DFT results

Q: What does one-shot HSE06 on r²SCAN+rVV10 orbitals and geometries give for an antipolar Pbca Hf$_{0.5}$Zr$_{0.5}$O$_{2}$ (100) slab in vacuum (6 cation layers) (indexed on a 10.0 × 5.2 × 5.1 Å cell, Hf and Zr in alternate planes, with 1 × (O added as a peroxide) on each face per 27 Å² cell) (remark: this method missed its lab check; the k-mesh can miss a band edge)?
A: The ionisation energy (from the bulk band edge, mean of both faces) is 8.59 eV.